r2SCAN+rVV10 run on Ge(100)-2×1 surface saturated with H–Ge–Ge–OH dimers, all oriented the same way within a row, surface O atom (bonded to Ge, and to Si of the adsorbate; level with the adsorbate-free surface's top heavy atom) beside the adsorbed product of the step O-H* + Si2Cl6 → O-Si(SiCl3)Cl2* + HCl (SiCl3 = trichlorosilyl), coverage 0.78 per nm² (remark: the product may have lower forms) finished: length of the O–Ge bond = 1.82 angstrom, O–Si bond length to the adsorbate = 1.59 angstrom